Computed values

crystal  system  functional  result
CH2CHC(O)CHCHCCH* dissociation to CHCHC(O)CHCHCCH* + H* at the (110) surface of molybdenum  -  rev-vdW-DF2  d_TS(C-H), breaking bond 1.50 Å; modulus of the imaginary harmonic frequency of the transition structure on a rigid slab 1048 1/cm; net Bader charge of the adsorbate at the transition state -2.66 e; zero-point energy contribution to the forward activation barrier -0.12 eV
reaction RuCp2* + O* → Ru(cyclo[CCHCHCHCH])(Cp)* + OH* on Ru(0001)  -  rev-vdW-DF2  d_TS(C-H), breaking bond 1.68 Å; H-O separation at the saddle point for the nascent bond 1.97 Å; modulus of the imaginary harmonic frequency of the transition structure on a rigid slab 371 1/cm; net Bader charge of the adsorbate at the transition state -0.68 e; zero-point energy contribution to the forward activation barrier -0.10 eV
CH4* dissociation to CH3* + H* at the (111) surface of iridium  -  rev-vdW-DF2  d_TS(C-H), breaking bond 1.51 Å; modulus of the imaginary harmonic frequency of the transition structure on a rigid slab 857 1/cm; net Bader charge of the adsorbate at the transition state 0.06 e; zero-point energy contribution to the forward activation barrier -0.10 eV
surface reaction Rh(acac)2(ads) → Rh(CH3C(O)CHC(CH2)O)(acac)(ads) + H(ads) on Rh(211)  acac: acetylacetonate  rev-vdW-DF2  d_TS(C-H), breaking bond 1.45 Å; modulus of the imaginary harmonic frequency of the transition structure on a rigid slab 782 1/cm; net Bader charge of the adsorbate at the transition state -0.41 e; zero-point energy contribution to the forward activation barrier -0.10 eV